According to HSE06 hybrid DFT, Ca2PtO4 (calcium platinum oxide) (Cmmm) has a ΔEf of -2.0 eV/atom.
According to r2SCAN+rVV10, Ta2Te3 (C2/m) has a ΔEf of -0.4 eV/atom.